First-principles data

## tetragonal MoSi2 (I4/mmm, No. 139), antisite disorder, long-range order parameter 0.50, where 1 is ordered and 0 random, begun with parallel moments, atoms at rest, averaged over directions
r2SCAN + Kubo-Greenwood on PBEsol geometries results
remark: not checked against measurements; the true value may be far higher, owing to localization; the host has few or slow carriers, so it may be off severalfold; run without spin, though such a defect may be magnetic; the lattice partly rebuilt itself on relaxing; a cell changed shape, which a film might not allow; this functional tends to overestimate metals' moments; relaxed without spin
spin-up residual resistivity (spin parallel to the initial moments): 620 uOhm cm
residual resistivity ρ_↓ of the spin channel antiparallel to the initial magnetic moments: 620 uOhm cm

## cubic Cr3Si (Pm-3n, No. 223), antisite disorder, long-range order parameter 0.75, where 1 is ordered and 0 random, begun with parallel moments, atoms at rest, averaged over directions
r2SCAN + Kubo-Greenwood on PBEsol geometries results
remark: not checked against measurements; some moments ended antiparallel, which may not be the lowest order; this functional tends to overestimate metals' moments
spin-up residual resistivity (spin parallel to the initial moments): 210 uOhm cm
residual resistivity ρ_↓ of the spin channel antiparallel to the initial magnetic moments: 200 uOhm cm